Calculated properties

| compound | symmetry | case | theory | remark | result |
|---|---|---|---|---|---|
| H2O adsorbed on 4H-SiC(000-1), with one H on each top C atom | - | coverage 1.02 per nm², intact | CCSD(T)-corrected RPA+rSE//r2SCAN+rVV10 | not checked against measurements | adsorption energy E_ads (negative = exothermic) -0.12 eV |
| monoclinic Hf0.25Zr0.75O2, space group P21/c, with Ge substituted on 3.12% of the cation sublattice | - | stress-free, one quasi-random Zr24Hf7GeO64 cell | r2SCAN | - | average low-frequency dielectric constant at constant strain 19.6; lowest eigenvalue of the clamped static dielectric tensor 16.4; median principal value of the static relative permittivity tensor, constant strain 20.2; largest principal static ε_r at constant strain 22.2 |
| reaction Ru(chd)(CO)3* → Ru(CO)3* + chd* on Ru(0001) precovered with 7.5 NH per nm² | - | 1.59 nm² cell, chd: 1,3-cyclohexadiene | optB88-vdW//rev-vdW-DF2 | the same calculation in rev-vdW-DF2 missed its lab check on clean surfaces' barriers; only an estimate, as no saddle converged | intrinsic activation energy of the surface step, from the adsorbed reactant 1.67 eV; E_a,app (from the gas-phase reactant) -1.01 eV |
| rhombohedral YOF | R-3m | W on Y's site, with the pure elements as reservoirs | r2SCAN with HSE06 band edges | not checked against measurements | formation energy ΔE_f with the Fermi level at the center of the bandgap 6.97 eV; most stable charge state with the Fermi level at midgap 2 e |
| gaseous ScCl2(NEtMe)⁻ | - | doublet, anion of: dichloro(ethylmethylamido)scandium | ωB97X-D3(BJ) | - | center–ligand internuclear distance R(Sc–Cl) 2.417 Å; distance between the scandium and nitrogen atoms 2.055 Å; Cl-Sc-Cl bond angle 122 degrees; θ_min(Cl–Sc–N) 116 degrees; largest angle subtended at Sc by Cl and N 122 degrees |
| amorphous SiO2 surface bearing 4.1 OH groups per nm² | - | methoxo(methyl)bis(methylcyclopentadienyl)hafnium adsorbed on a full inhibitor layer of butylphosphonic acid (bound by BuPO3H2 + OH* → PC4H10O3* + H2O; 3.4 per nm²), 1.45 nm² cell | transition-state theory on HSE06-D3(BJ)//r2SCAN+rVV10 | not checked against measurements; one patch of a glass that a learned potential made; the slab has a lower form; with estimated vibrations | Arrhenius activation energy for molecular desorption (250 °C) 0.82 eV; log10 of the rate coefficient for molecular desorption in s⁻¹ at 150 °C 8.9; log10 of the rate coefficient for molecular desorption in s⁻¹ at 250 °C 10.8; log10 of the rate coefficient for molecular desorption in s⁻¹ at 350 °C 12.1 |
| surface reaction NH3* + Br* → NH2* + HBr* on the Al-terminated Al3Ta(110) surface | - | - | rev-vdW-DF2 | this method missed its lab check; a lower minimum lies just before the saddle | activation energy E_a (reference: reactants adsorbed separately) 1.40 eV |
| water-solvated [WO(C2O4)(OH)2(H2O)] complex | - | distorted octahedral, singlet, ligand bound by 2 carboxyl O; ligand, in any protonation state: oxalate | ωB97M-V/SMD//B3LYP-D4 with no outer waters | - | intrinsic atomic orbital (IAO) charge of the W atom 2.15 e; intrinsic atomic orbital charge on the oxalate ligand -1.17 e; IAO-derived charge on the oxo (=O) ligand -0.55 e; sum of IAO atomic charges over the coordinated water molecule 0.15 e; mean IAO charge of the hydroxo ligands -0.29 e; IAO charge on the most positive H 0.442 e |
| InGaZnO4 in a low-density amorphous state at 4.75 g/cm³ | - | O atom (bonded to 1 In, 1 Ga and 1 Zn; 3.45 Å from the defect) at an O vacancy (charge 0; the missing O was bonded to 1 In, 1 Ga and 2 Zn; nearest metals Zn at 2.1 Å, Ga at 2.2 Å, In at 2.3 Å, Zn at 2.4 Å and Zn at 3.0 Å) | r2SCAN | such values missed their lab check; a learned potential made the glass | ¹⁷O quadrupole coupling C_Q (eQV_zz/h) 2.89 MHz; EFG tensor asymmetry 0.89 |
| the Ir adatom on Si-terminated MnP-type IrSi(011) | - | ideal cut, lowest-energy termination | PBEsol + transition-state theory with r2SCAN vibrations | the same calculation in r2SCAN missed its lab check on pure metals' adatoms; the perfect crystal would probably distort at 0 K; a lower path may exist; the crystal distorts easily, so it may depend on the cell | log10[D_d (cm²/s)] along [100] at T = 300 °C -16.8 |
| RuAl(110) (clean surface) | - | surface Al atom (bonded to 6 Ru and 2 Al, and to O of the adsorbate; level with the adsorbate-free surface's top heavy atom; one of 3 alike) beside reacted O3 (split into 3 × O (on Al and Ru)), coverage 1.00 per nm² | r2SCAN+rVV10 | other products may be lower | d_min(Al–Ru) 2.46 Å; longest Al-Ru bond distance 2.87 Å; lower end of the Al–Al bond-length range 2.81 Å; largest bonded Al–Al distance 2.94 Å; surface–adsorbate Al–O bond length 1.78 Å |
| wurtzite CoO(0001) with 5.7 bridging OH per nm² (a model of cobalt's native oxide) versus amorphous SiO2 with 4.1 OH per nm² | - | initial uptake of HfCl4 with no inhibitor, precursor at 10 Pa | transition-state theory on optB88-vdW//r2SCAN+rVV10 (no better than guessing on published processes) | r2SCAN+rVV10 missed its lab check on sticking probabilities; first steps on ideal surfaces, not a film's selectivity; one patch of a glass that a learned potential made; the slab has a lower form; this approach missed its lab check on selectivity; this method nearly closes the oxide's gap; uptake on oxidised Co may be too high | log10 of the uptake rate on oxidised Co over that on SiO2 at 150 °C 0.0; log10 of the uptake rate on oxidised Co over that on SiO2 at 250 °C 0.0; log10 of the uptake rate on oxidised Co over that on SiO2 at 350 °C 0.1 |
| gas-phase fragmentation [NiHF]⁺ (rearranged structure) → F⁺ + NiH | - | - | ωB97M-V//ωB97X-D3(BJ) | not checked against measurements | dissociation energy (T = 0 K) 13.78 eV |
| clean monoclinic HfO2(-111) slab | - | Cl atom (bonded to Si, and to Hf of the surface) of intact adsorbed SiMe3Cl, coverage 0.76 per nm² | r2SCAN ΔSCF on r2SCAN+rVV10 geometries | its lab check passed, but had no case like this; at best metastable, as a reacted form is lower | Cl 2p3/2 BE (vs. E_vac of the adsorbate-free surface, one-point calibration to experiment) 205.44 eV |
| CuAl | C2/m | interstitial Cu, cell with β = 125° | r2SCAN | not checked against measurements; the path runs obliquely to this direction | pressure derivative of the migration enthalpy, ∂H_m/∂p, for hops along c 5.3 Å3; harmonic TST attempt frequency (Vineyard) for hops along c 4.4 THz; modulus of the saddle-point imaginary phonon frequency for c-axis migration 2.3 THz |
| sapphire (aluminum(III) oxide) | - | Cl(O)–v(Al) complex, charge +1, spin 1/2, about C1 symmetry, nucleus: Al with 6 O at 1.80 to 1.98 Å, 1.92 Å from the atom with the most spin | HSE06 | the ground state is unsure; the isotropic part lacks core polarization | isotropic hyperfine parameter a for ²⁷Al -14.2 MHz; ²⁷Al anisotropic hyperfine constant b (A∥ = a + 2b) 0.81 MHz |
| GaP | F-43m | shifted antiphase boundary on (110), after sliding sideways from the ideal structure | r2SCAN | - | dilatation normal to the fault plane 0.335 Å |
| the reaction Al(acac)Cl2* → AlCl2* + acac* on Al/Ni-terminated NiAl(110) | - | acac: acetylacetonate | harmonic transition-state theory on RPBE//rev-vdW-DF2 | the reactant is unbound in this method, so this means little | log₁₀ of the forward rate constant k_f (s⁻¹) at 200 °C 4.0; log₁₀ of the forward rate constant k_f (s⁻¹) at 300 °C 5.6; log₁₀ of the forward rate constant k_f (s⁻¹) at 400 °C 6.8 |
| loss of one H atom from adsorbed CH3N(CH2)CH3 to the Al/Co-terminated CoAl(110) surface, leaving CH3N(CH)CH3* and H* | - | - | RPBE//rev-vdW-DF2 | - | intrinsic activation energy of the surface step, from the adsorbed reactant 0.26 eV |
| AuAl | P21/m, #11 | Al_Au-V_Au pair, cell with β = 92° | r2SCAN | this method missed its lab check on diffusion in compounds; a lower path may exist | migration energy along the b axis 0.72 eV; activation energy for diffusion along b (formation + migration), stoichiometric crystal at 300 °C 2.17 eV; migration barrier along the b axis relative to the lowest metastable state on the path 0.65 eV |
| zinc-blende aluminum monophosphide | - | Si(Al) center, charge +1, no free-carrier scattering, 1e20 defects/cm³ | PBEsol (partly with r2SCAN force constants) + T-matrix and Boltzmann transport | the same calculation in r2SCAN missed its lab check on dopants that give free carriers; the defect's scattering is probably a little low | lattice contribution to the thermal conductivity at 200 K 122 W m-1 K-1; lattice contribution to the thermal conductivity at 400 K 51.5 W m-1 K-1; lattice contribution to the thermal conductivity at 600 K 32.1 W m-1 K-1 |
| the gas-phase dissociation ZrMeF2⁺ → ZrF2 + CH3⁺ | - | - | ωB97M-V//ωB97X-D3(BJ) | not checked against measurements; a ground state's spin is unsure | dissociation energy (T = 0 K) 5.74 eV |
| wurtzite AlN | P63mc | C on N's site next to a vacancy of N, charge +3, spin 1/2, about Cs symmetry, nucleus: Al with 4 N at 1.88 to 1.92 Å, 4.82 Å from the atom with the most spin, mean of 2 alike | HSE06 | the isotropic part lacks core polarization | isotropic hyperfine parameter a for ²⁷Al 4.94 MHz; ²⁷Al anisotropic hyperfine constant b (A∥ = a + 2b) 1.61 MHz |
| gaseous c-Si6H12 | - | name: cyclohexasilane | CCSD(T)//ωB97X-D3(BJ) | - | vertical ionisation energy (VIE) 9.54 eV; adiabatic IE 8.85 eV; adiabatic electron affinity (EA_a) 0.15 eV |
| coincidence interface of tetragonal MoSi2(110) with Ta-terminated WC-type TaN(0001) | - | matched at 4:9 surface cells, rotated by 0.1°, TaN strained by 2.8% and 2.5% | r2SCAN | not checked against measurements; an idealized interface | W_sep for cleavage within the MoSi2, interfacial MoSi2 layer left on the interface 3.77 J/m^2 |
| the gas-phase dissociation Rh(iPr-amd)(CO)⁺ → Rh(CO) + iPr-amd⁺ (rearranged) | - | iPr-amd: N,N'-diisopropylacetamidinato | ωB97M-V//ωB97X-D3(BJ) | not checked against measurements | dissociation energy (T = 0 K) 1.96 eV |
| the gas-phase dissociative ionization e⁻ + IrF2Cl2 → IrF2Cl⁺ + Cl + 2 e⁻ | - | - | ωB97M-V//ωB97X-D3(BJ) | not checked against measurements; a ground state's spin is unsure | 0 K thermochemical limit for the reaction 12.91 eV |
| vacant O site near the interface of SiO2 on both polar faces of GaN | - | 4.8 Å into the amorphous SiO2 from interface 2, the N face, (000-1), of GaN against SiO2, at a site bonded to 2 Si | HSE06 | one site in one model | total spin magnetisation in charge state 0 0.00 Bohr magnetons; d(Si–Si), shortest across the vacancy in the 0 charge state 2.39 Å |
| gas-phase dissociative electron attachment e⁻ + ScCp3 → ScCp2⁻ + Cp | - | - | r2SCAN-D4//ωB97X-D3(BJ) | not checked against measurements; a ground state's spin is unsure | 0 K thermochemical limit for the reaction 2.71 eV |
| bare Si(100), with buckled dimers (p(2×2)) | - | C atom (in CH3; bonded to 3 H, and to Si of the surface) of reacted AlMe3 (split into C2H6Al (on Si) and CH3 (on Si)), coverage 0.85 per nm² | PBEsol ΔSCF on r2SCAN+rVV10 geometries | its lab check passed, but had no case like this; other products may be lower | C 1s BE (vs. E_vac of the adsorbate-free surface, one-point calibration to experiment) 288.90 eV |
| LaRh2Si2 | I4/mmm | r2SCAN structure | PBEsol + Boltzmann transport with a constant mean free path | not checked against measurements | [ρ(B) − ρ(0)]/ρ(0) (orbital, B ⊥ J, mean of three axes, Bλ = 100 T nm) 0.86 %; [ρ(B) − ρ(0)]/ρ(0) (orbital, B ⊥ J, mean of three axes, Bλ = 1000 T nm) 28 %; three-axis-averaged longitudinal orbital magnetoresistance at Bλ = 100 T·nm 0.34 %; three-axis-averaged longitudinal orbital magnetoresistance at Bλ = 1000 T·nm 12 % |
| aqueous conversion of [Cd(HO2)3(H2O)2]⁻ (distorted trigonal bipyramidal, singlet, ligand bound by 3 O, protonated at O ×3) to [Cd(HO2)2(H2O2)(OH)(H2O)]⁻ (trigonal bipyramidal, singlet, ligand bound by 2 O and 1 OH, protonated at O ×3 and coordinated O) | - | balanced by liquid water; ligand, in any protonation state: peroxide | ωB97M-V/SMD//B3LYP-D4 with no outer waters | not checked against measurements | ΔG°(25 °C) -1.7 kJ mol⁻¹ |